Calculated properties

La3Au3Bi4 (space group I-43d) (temperature: 900, bands: hse06, carriers: holes, doping: 19) was studied in perturbation theory (r2SCAN), where its electronic dielectric constant supplied to AMSET equals 28.9.